Computed values

Bi3SbGa2Te9 (space group Cm), nanosheet, 2 layers thick by HSE03 (remark: doubtful) → electron affinity (EA) 4.60 eV
FeBi2F8(001) (space group C2/m), t_film = 8.8 Å by DFT (PBEsol) → electron affinity (EA) 2.72 eV
ordered Mg0.4Zn0.6Te(100) (space group I-4m2), t_film = 6.6 Å by HSE06 hybrid DFT → electron affinity (EA) 3.36 eV
Fr2HgF2Cl2(100) (space group I4/mmm), t_film = 7.4 Å by HISS → electron affinity (EA) 2.59 eV
RbNbAsO5Cl(100) (space group P4/nmm), t_film = 10.0 Å by HSE06 hybrid DFT → electron affinity (EA) 3.54 eV
ordered Hf0.75Ti0.25S0.5Se1.5 (space group C2/m), nanosheet, 1 layer thick by rVV10 → electron affinity (EA) 5.43 eV
Rb2ReCl6(111) (space group Fm-3m), t_film = 23.0 Å by HSE06 hybrid DFT (remark: not the ground state) → electron affinity (EA) 3.56 eV
MgZn2SSe2(11-20) (space group P3m1), t_film = 6.0 Å by optPBE-vdW → electron affinity (EA) 3.81 eV
IrBiS (space group Pca21), (100) surface, 12.3 Å film by HISS+SOC → electron affinity (EA) 4.16 eV
KGeVCl6(11-20) (space group P312), t_film = 6.5 Å by DFT-LDA → electron affinity (EA) 4.87 eV
RbSb2Se4(110) (space group P-1), t_film = 10.6 Å by DFT (PBEsol) → electron affinity (EA) 3.34 eV
ilmenite zinc metastannate(10-11), t_film = 17.5 Å by HISS → electron affinity (EA) 4.60 eV
InSbTe2(11-20) (space group R3m), t_film = 8.6 Å by sX-LDA → electron affinity (EA) 4.12 eV
AgPS (space group Pnma), (100) surface, 17.7 Å film by r2SCAN meta-GGA → electron affinity (EA) 4.42 eV
Ca3Ag2F8(100) (space group P2/m), t_film = 20.0 Å by HSE06 hybrid DFT → electron affinity (EA) 3.01 eV
Y6NiBr10(001) (space group P-1), t_film = 8.3 Å by DFT (PBEsol) → electron affinity (EA) 3.40 eV
Na5HCl4(11-20) (space group R-3m), t_film = 5.8 Å by PBEsol+D3 → electron affinity (EA) 1.34 eV
HBiSe2O6 (space group Cc), sheet, 1 layer by SCAN (remark: doubtful) → electron affinity (EA) 2.31 eV
Zr3N4 (space group R-3m), (11-20) surface, 5.1 Å film by DFT (PBEsol) → electron affinity (EA) 2.62 eV
YbOBr (space group P4/nmm), sheet, 2 layers by HSE06+D3(BJ) (remark: 4f levels left out) → electron affinity (EA) 2.30 eV
BaAg2SiS2Te2(100) (space group C2), t_film = 14.2 Å by DFT (PBEsol) (remark: doubtful: the cells may differ in a second way, such as a distortion that only some of them made, so their differences needn't come from the stated change) → electron affinity (EA) 3.99 eV
Ba4PbAt4(001) (space group C2/m), t_film = 10.6 Å by DFT (PBEsol) → electron affinity (EA) 2.91 eV
Na3VBr6 (space group C2), (100) surface, 6.7 Å film by DFT (PBEsol) (remark: doubtful: the cells may differ in a second way, such as a distortion that only some of them made, so their differences needn't come from the stated change) → electron affinity (EA) 5.05 eV
Bi2Se2Te (space group Immm), (100) surface, 12.7 Å film by HSE12s → electron affinity (EA) 4.22 eV
SnWMoS6, neutral sulfur vacancy (V_S) (next to 1 Sn and 2 W) in a sheet, supercell of 27 atoms by HSE06 hybrid DFT → electron affinity (EA) 4.83 eV
Rb2NbO3F(100) (space group I4mm), t_film = 6.0 Å by r2SCAN meta-GGA → electron affinity (EA) 2.82 eV
BeHgZnTe3(010) (space group Imm2), t_film = 6.4 Å by sX-LDA → electron affinity (EA) 3.95 eV
MnAuO3 (space group P21/m), (100) surface, 4.4 Å film by HISS (remark: not the ground state) → electron affinity (EA) 4.89 eV
Rb2NiBr5(100) (space group I4mm), t_film = 11.1 Å by HISS → electron affinity (EA) 6.23 eV
YInI6, sheet by r2SCAN meta-GGA → electron affinity (EA) 4.62 eV
AgBGeO4(100) (space group I-4), t_film = 9.7 Å by optB86b-vdW → electron affinity (EA) 4.01 eV
Cd4ZnS4Se (space group Imm2), (100) surface, 8.1 Å film by DFT (PBEsol) → electron affinity (EA) 4.26 eV